Au5Zn4Al [P4/mmm], (1 1 0) facet, 6.7 Å slab / WC / workfunction: 4.47 eV
PdAu, (100)-oriented film, thickness ≈ 9 Å, indexed as {0001} in the underlying hexagonal cell / LDA / workfunction: 5.74 eV
CuZn3Ga [Cmcm], (100) surface, 4.3 Å film / HSE06 / workfunction: 4.48 eV
Ca3Sc2HfAs6 [C2/m], (010) surface, 17.7 Å film / HISS (remark: doubtful: this k-mesh is coarse for a metal) / workfunction: 4.46 eV
BaSr2Zn4 [Immm], (1 0 0) facet, 6.6 Å slab / r2SCAN / workfunction: 2.96 eV
Ti2Ru3Ni2Al3 [C2/m], (110) surface, 8.0 Å film / PBEsol / workfunction: 4.51 eV
CrRh3 [P6_3/mmc], (0001) facet, 6.3 Å slab / PBEsol / workfunction: 5.29 eV
RhGe [Pnma], (001) surface, 12.9 Å film / r2SCAN / workfunction: 4.65 eV
Co2AgSn4 [R-3m], (10-11) surface, 10.7 Å film / LDA / workfunction: 4.42 eV
Ag2RhCl6 [R-3], two-dimensional (2D) nanosheet, 1 layer thick / r2SCAN+D3(BJ) / workfunction: 6.99 eV
CdI2, Ag at the Cd position in a sheet, 1 in every 16 substituted / optPBE-vdW / workfunction: 6.18 eV
CaY3, (0001)-oriented film, ~11 Å slab cut parallel to {0001} of the hexagonal parent structure, with La occupying the outermost Ca sites / LDA+SOC / workfunction: 3.51 eV